- Be$_{4}$SrO$_{5}$ (C2, #5), (001)-oriented surface: the study of adsorption in HSE06+D4 (starting from r2SCAN's structures) adsorption energy ΔE_F calculated with HSE06+D4 1.86 eV